Computed values

r²SCAN run on beta-K2SO4-type Ba2O4Si finished: electric field gradient V_zz at Si = 0.93 ×10²¹ V/m², asymmetry parameter η of the Si EFG tensor = 0.68
r²SCAN run on orthorhombic F8Na2TlY (Pmmm) finished: electric field gradient V_zz at Na = -0.25 ×10²¹ V/m², asymmetry parameter η of the Na EFG tensor = 0.11, Na quadrupolar coupling constant C_Q (absolute value) = 0.618 MHz, highest Na NQR frequency = 0.310 MHz, electric field gradient V_zz at Tl = 3.31 ×10²¹ V/m², asymmetry parameter η of the Tl EFG tensor = 0.02
r²SCAN run on tetragonal Ag4NbZn5 (P4/mmm) finished: electric field gradient V_zz at Nb = 6.08 ×10²¹ V/m², asymmetry parameter η of the Nb EFG tensor = 0.00, Nb quadrupolar coupling constant C_Q (absolute value) = 47.0 MHz, highest Nb NQR frequency = 7.84 MHz
r2SCAN+U run on monoclinic Ba2Na3NpO6 (C2/m) finished: electric field gradient V_zz at Ba = 14.6 ×10²¹ V/m², asymmetry parameter η of the Ba EFG tensor = 0.60, Ba quadrupolar coupling constant C_Q (absolute value) = 83.0 MHz, highest Ba NQR frequency = 43.9 MHz
r²SCAN run on trigonal As4BaMg5 (P-3m1) finished: electric field gradient V_zz at Ba = -6.42 ×10²¹ V/m², asymmetry parameter η of the Ba EFG tensor = 0.00, Ba quadrupolar coupling constant C_Q (absolute value) = 36.6 MHz, highest Ba NQR frequency = 18.3 MHz
r²SCAN run on orthorhombic FeLaSi (Pnma) finished: electric field gradient V_zz at Si = -1.13 ×10²¹ V/m², asymmetry parameter η of the Si EFG tensor = 0.68
r²SCAN run on monoclinic IrRuSi2 (Cm) finished: electric field gradient V_zz at Ru = -6.62 ×10²¹ V/m², asymmetry parameter η of the Ru EFG tensor = 0.20, Ru quadrupolar coupling constant C_Q (absolute value) = 73.6 MHz, highest Ru NQR frequency = 21.9 MHz
r²SCAN run on orthorhombic Ge3La3Pd2 (Cmcm) finished: electric field gradient V_zz at Pd = 16.8 ×10²¹ V/m², asymmetry parameter η of the Pd EFG tensor = 0.14, Pd quadrupolar coupling constant C_Q (absolute value) = 268 MHz, highest Pd NQR frequency = 80.1 MHz
r²SCAN run on orthorhombic La3Mg4Sn4 (Immm) finished: electric field gradient V_zz at Mg = -0.72 ×10²¹ V/m², asymmetry parameter η of the Mg EFG tensor = 0.10, Mg quadrupolar coupling constant C_Q (absolute value) = 3.46 MHz, highest Mg NQR frequency = 1.04 MHz
r²SCAN run on HfZr2Ni4Sb4 (I-42m) finished: electric field gradient V_zz at Hf = -1.29 ×10²¹ V/m², asymmetry parameter η of the Hf EFG tensor = 0.00, Hf quadrupolar coupling constant C_Q (absolute value) = 105 MHz, highest Hf NQR frequency = 22.5 MHz, electric field gradient V_zz at Zr = -1.01 ×10²¹ V/m², asymmetry parameter η of the Zr EFG tensor = 0.00
r²SCAN run on orthorhombic Cu2In9Sr3 (Immm) finished: electric field gradient V_zz at Cu = -0.98 ×10²¹ V/m², asymmetry parameter η of the Cu EFG tensor = 0.32, Cu quadrupolar coupling constant C_Q (absolute value) = 5.24 MHz, highest Cu NQR frequency = 2.66 MHz
r2SCAN+U run on monoclinic O8P2TiY (C2) finished: electric field gradient V_zz at Y = -8.60 ×10²¹ V/m², asymmetry parameter η of the Y EFG tensor = 0.49, electric field gradient V_zz at Ti = -4.02 ×10²¹ V/m², asymmetry parameter η of the Ti EFG tensor = 0.66, Ti quadrupolar coupling constant C_Q (absolute value) = 24.0 MHz, highest Ti NQR frequency = 4.91 MHz
r2SCAN+rVV10 run on tetragonal I2P4S3 (I-42d) finished: electric field gradient V_zz at I = 92.5 ×10²¹ V/m², asymmetry parameter η of the I EFG tensor = 0.14, I quadrupolar coupling constant C_Q (absolute value) = 1538 MHz, highest I NQR frequency = 460 MHz
r²SCAN run on Pb3ZrTi2O9 (Pmm2) finished: electric field gradient V_zz at Zr = -7.63 ×10²¹ V/m², asymmetry parameter η of the Zr EFG tensor = 0.35, Zr quadrupolar coupling constant C_Q (absolute value) = 32.5 MHz, highest Zr NQR frequency = 9.52 MHz, electric field gradient V_zz at Ti = -3.31 ×10²¹ V/m², asymmetry parameter η of the Ti EFG tensor = 0.16
r²SCAN run on monoclinic HfNaO5P (C2/c) finished: electric field gradient V_zz at Na = -2.29 ×10²¹ V/m², asymmetry parameter η of the Na EFG tensor = 0.45, Na quadrupolar coupling constant C_Q (absolute value) = 5.76 MHz, highest Na NQR frequency = 2.97 MHz, electric field gradient V_zz at Hf = -52.5 ×10²¹ V/m², asymmetry parameter η of the Hf EFG tensor = 0.29
r²SCAN run on monoclinic GaNSr2Zn (P21/m) finished: electric field gradient V_zz at Zn = -14.4 ×10²¹ V/m², asymmetry parameter η of the Zn EFG tensor = 0.51, Zn quadrupolar coupling constant C_Q (absolute value) = 42.4 MHz, highest Zn NQR frequency = 12.2 MHz, electric field gradient V_zz at Ga = -11.3 ×10²¹ V/m², asymmetry parameter η of the Ga EFG tensor = 0.19
r²SCAN run on tetragonal Ag9Al2Sr (I41/amd) finished: electric field gradient V_zz at Sr = 0.43 ×10²¹ V/m², asymmetry parameter η of the Sr EFG tensor = 0.00, Sr quadrupolar coupling constant C_Q (absolute value) = 3.18 MHz, highest Sr NQR frequency = 0.530 MHz, electric field gradient V_zz at Al = 1.10 ×10²¹ V/m², asymmetry parameter η of the Al EFG tensor = 0.87
r2SCAN+U+rVV10 run on GeV2I6 (C2/m) finished: electric field gradient V_zz at Ge = 0.75 ×10²¹ V/m², asymmetry parameter η of the Ge EFG tensor = 0.16, Ge quadrupolar coupling constant C_Q (absolute value) = 3.53 MHz, highest Ge NQR frequency = 0.588 MHz, electric field gradient V_zz at V = 0.31 ×10²¹ V/m², asymmetry parameter η of the V EFG tensor = 0.02
r²SCAN run on tetragonal ordered SrAg2In0.5Ga1.5 (P-4m2) finished: electric field gradient V_zz at Sr = 1.34 ×10²¹ V/m², asymmetry parameter η of the Sr EFG tensor = 0.26, Sr quadrupolar coupling constant C_Q (absolute value) = 9.91 MHz, highest Sr NQR frequency = 1.64 MHz, electric field gradient V_zz at In = -8.82 ×10²¹ V/m², asymmetry parameter η of the In EFG tensor = 0.00
r²SCAN run on ZnGe2F6 (C2/c) finished: electric field gradient V_zz at Zn = -3.36 ×10²¹ V/m², asymmetry parameter η of the Zn EFG tensor = 0.12, Zn quadrupolar coupling constant C_Q (absolute value) = 9.92 MHz, highest Zn NQR frequency = 2.97 MHz, electric field gradient V_zz at Ge = -18.3 ×10²¹ V/m², asymmetry parameter η of the Ge EFG tensor = 0.66
r2SCAN+rVV10 run on CuAu-ordered AlCuSe2 finished: electric field gradient V_zz at Cu = -2.34 ×10²¹ V/m², asymmetry parameter η of the Cu EFG tensor = 0.00, Cu quadrupolar coupling constant C_Q (absolute value) = 12.4 MHz, highest Cu NQR frequency = 6.22 MHz, electric field gradient V_zz at Al = 0.33 ×10²¹ V/m², asymmetry parameter η of the Al EFG tensor = 0.00
r²SCAN run on tetragonal AlBa2FO3 (P4/nmm) finished: electric field gradient V_zz at Al = 0.35 ×10²¹ V/m², asymmetry parameter η of the Al EFG tensor = 0.00, Al quadrupolar coupling constant C_Q (absolute value) = 1.25 MHz, highest Al NQR frequency = 0.375 MHz, electric field gradient V_zz at F = 0.084 ×10²¹ V/m², asymmetry parameter η of the F EFG tensor = 0.00
r²SCAN run on hexagonal CrS6V3 (P6322) finished: electric field gradient V_zz at Cr = -1.97 ×10²¹ V/m², asymmetry parameter η of the Cr EFG tensor = 0.00, Cr quadrupolar coupling constant C_Q (absolute value) = 7.16 MHz, highest Cr NQR frequency = 3.58 MHz, electric field gradient V_zz at S = 2.94 ×10²¹ V/m², asymmetry parameter η of the S EFG tensor = 0.50
r²SCAN run on triclinic GdKO8S2 (P-1) finished: electric field gradient V_zz at K = -2.03 ×10²¹ V/m², asymmetry parameter η of the K EFG tensor = 0.75, K quadrupolar coupling constant C_Q (absolute value) = 2.96 MHz, highest K NQR frequency = 1.61 MHz, electric field gradient V_zz at Gd = 5.59 ×10²¹ V/m², asymmetry parameter η of the Gd EFG tensor = 0.38